First-principles data

Task: estimate the r2SCAN ΔSCF result for B on the Ga site (BGa) in ZB GaAs (charge 0, atom: As with 1 B at 2.17 Å and 3 Ga at 2.49 Å, 2.2 Å from the defect) (remark: such values missed their lab check; one k-point can split like atoms by about 0.3 eV).
Answer: ΔE_B(As 3d) relative to the perfect crystal 0.22 eV, initial-state As 3d binding-energy shift with respect to the pristine crystal 0.23 eV and final-state contribution to the As 3d core-level shift relative to the perfect crystal -0.01 eV